Computed values

When monoclinic (P21/c) Hf0.5Zr0.5O2 with C on 12.5% of the cation sites (stress-free, one quasi-random Hf14Zr14C4O64 cell) is calculated with r2SCAN+rVV10, the ECN of O is 2.8 and the d_mean(O), bond length is 1.958 angstrom.

We ran LAK on r2SCAN geometries on an O atom (of a hydroxyl; neighbours Zn at 2.04 Å (which has 5 O), Zn at 2.09 Å (4 O), In at 2.22 Å (6 O); H at 1.011 Å; 1.01 Å from the defect) at an O vacancy holding two H (charge +2; as one H on metal and a hydroxyl; the missing O was bonded to 2 In and 1 Ga; nearest metals Ga at 1.7 Å, In at 2.1 Å, Zn at 3.2 Å, In at 3.3 Å and Zn at 3.4 Å) in amorphous In-Ga-Zn-O (In:Ga:Zn = 5:1:6) (remark: such values missed their lab check; a learned potential made the glass) and found that its C_Q(¹⁷O) is -3.71 MHz and its EFG asymmetry parameter η is 0.50.

When Re on Zn's site in wurtzite ZnO (P63mc) is calculated with HSE06, the ZPL position for hole capture by a center of charge +2 is 1.93 eV, the Franck–Condon shift for hole capture at charge +2 is 0.80 eV, the mean energy of the phonons coupled to hole capture by a centre of charge +2 is 70 meV, the HR factor S, lower limit (h⁺ capture, charge state +2) is 11.5, the classical activation energy for non-radiative capture of a hole by the defect with charge +2 is 0.39 eV and the emission maximum assuming radiative hole capture by a center of charge +2 is 1.12 eV.

We ran HSE06 on wurtzite GaN co-doped with Be (16.7% of cation sites) and Si (16.7% of cation sites) (zero stress, one Ga₃₂Be₈Si₈N₄₈ special quasirandom structure (SQS)) (remark: the same calculation in r2SCAN+rVV10 missed its lab check) and found that its ε∞ perpendicular to c is 4.83 and its ε∞ parallel to c is 4.98.